| Compound | Space group | Case | Method | Remark | Result |
|---|---|---|---|---|---|
| Os-Al compound Os₂Al₃ | I4/mmm, no. 139 | (111) top surface, current in that plane and perpendicular to [1-10], single crystal with fully diffuse surfaces | r2SCAN + a Boltzmann size-effect model | not checked against measurements; its bulk resistivity comes from a calculation that missed its lab check | square-wire resistivity at 295 K (5 nm wide) 138 μΩ cm; square-wire resistivity at 295 K (10 nm wide) 86.8 μΩ cm; square-wire resistivity at 295 K (20 nm wide) 62.1 μΩ cm |
| Cu-Sc-Al compound Cu₂ScAl | Fm3̄m, no. 225 | (111) top surface, current in that plane and perpendicular to [10-1], single crystal with fully diffuse surfaces | r2SCAN + a Boltzmann size-effect model | not checked against measurements; its bulk resistivity comes from a calculation that missed its lab check | square-wire resistivity at 295 K (5 nm wide) 39.4 μΩ cm; square-wire resistivity at 295 K (10 nm wide) 26.3 μΩ cm; square-wire resistivity at 295 K (20 nm wide) 19.5 μΩ cm |
| SrAu5 | P6/mmm | averaged over orientations, single crystal with fully diffuse surfaces | r2SCAN + a Boltzmann size-effect model | not checked against measurements; its bulk resistivity comes from a calculation that missed its lab check | square-wire resistivity at 295 K (5 nm wide) 47.8 μΩ cm; square-wire resistivity at 295 K (10 nm wide) 32.7 μΩ cm; square-wire resistivity at 295 K (20 nm wide) 25.0 μΩ cm; square-wire resistivity at 295 K (50 nm wide) 20.6 μΩ cm |
| zirconium disilicide (ZrSi₂) | Cmcm, no. 63 | averaged over orientations, single crystal with fully diffuse surfaces | PBEsol + a Boltzmann size-effect model | not checked against measurements; its bulk resistivity comes from a calculation that missed its lab check | square-wire resistivity at 295 K (5 nm wide) 75.4 μΩ cm; square-wire resistivity at 295 K (10 nm wide) 47.0 μΩ cm; square-wire resistivity at 295 K (20 nm wide) 32.5 μΩ cm; square-wire resistivity at 295 K (50 nm wide) 23.8 μΩ cm |
| Ni-Al compound Ni₅Al₃ | Cmmm, no. 65 | averaged over orientations, single crystal with fully diffuse surfaces, with the a axis shorter than b | RPBE + a Boltzmann size-effect model | not checked against measurements; its bulk resistivity comes from a calculation that missed its lab check | square-wire resistivity at 295 K (5 nm wide) 42.8 μΩ cm; square-wire resistivity at 295 K (10 nm wide) 29.0 μΩ cm; square-wire resistivity at 295 K (20 nm wide) 21.9 μΩ cm; square-wire resistivity at 295 K (50 nm wide) 17.9 μΩ cm |
| rock-salt YS | Fm-3m | (001) top surface, current along [110], single crystal with fully diffuse surfaces | r2SCAN + a Boltzmann size-effect model | not checked against measurements; its bulk resistivity comes from a calculation that missed its lab check | square-wire resistivity at 295 K (5 nm wide) 43.4 μΩ cm; square-wire resistivity at 295 K (10 nm wide) 32.9 μΩ cm; square-wire resistivity at 295 K (20 nm wide) 28.0 μΩ cm |
| nickeline (nickel monoarsenide) | - | (10-10) top surface, current along [-12-10], single crystal with fully diffuse surfaces | r2SCAN + a Boltzmann size-effect model | not checked against measurements; its bulk resistivity comes from a calculation that missed its lab check; the lattice has imaginary phonons at 295 K in one or more functionals | square-wire resistivity at 295 K (5 nm wide) 35.6 μΩ cm; square-wire resistivity at 295 K (10 nm wide) 24.9 μΩ cm; square-wire resistivity at 295 K (20 nm wide) 19.7 μΩ cm |
| Zr-Al compound Zr₄Al₃ | P6/mmm, no. 191 | (10-10) top surface, current along [0001], single crystal with fully diffuse surfaces | r2SCAN + a Boltzmann size-effect model | not checked against measurements; its bulk resistivity comes from a calculation that missed its lab check | square-wire resistivity at 295 K (5 nm wide) 20.8 μΩ cm; square-wire resistivity at 295 K (10 nm wide) 18.0 μΩ cm; square-wire resistivity at 295 K (20 nm wide) 16.4 μΩ cm |